1. amorphous GaZnO_x (Ga/Zn = 1/1), Zn atom (bonded to 4 O; 3.08 Å from the defect) at an O vacancy holding one H (charge -1; as H on metal; the missing O was bonded to 2 Ga and 1 Zn; nearest metals Ga at 1.9 Å, Zn at 1.9 Å, Ga at 2.4 Å, Zn at 3.2 Å and Ga at 3.3 Å): r2SCAN (remark: such values missed their lab check; a learned potential made the glass; metals trap two of the electrons, and in HSE06 such forms are almost never as stable as charge +1) C_Q(⁶⁷Zn) -21.1 MHz, quadrupole asymmetry parameter η 0.74
2. methylated amorphous SiO$_2$ with 2.8 Si-CH$_3$/nm² and 1.4 OH/nm² (model of SiOCH), reaction O-H* + MoOCl4 → O-MoOCl3* + HCl, supercell area 1.45 nm², p$_{gas}$ = 10 Pa: transition-state theory on ωB97M-V//r2SCAN+rVV10 (remark: r2SCAN+rVV10 missed its lab check on sticking probabilities; one patch of a glass that a learned potential made; the slab may have a lower form) Arrhenius activation energy at 250 °C, relative to the adsorbed state 0.69 eV, log10 of the first-order rate constant for reaction of the adsorbed species, in s⁻¹, at 250 °C 5.9, log10 of the reverse rate constant in s⁻¹ at 250 °C 7.1, log10 of the reaction probability at 250 °C -4.3